DFT results

When the reaction Co(PF3)4* → Co(PF3)3* + PF3* on Co(0001) is calculated with rev-vdW-DF2, the d(Co–P) at the transition state for the bond being cleaved is 2.83 Å, the modulus of the imaginary harmonic frequency of the transition structure on a rigid slab is 108 1/cm, the Q_ads^TS (Bader, net) is -0.98 e and the E_ZPE(TS) − E_ZPE(IS) is -0.06 eV.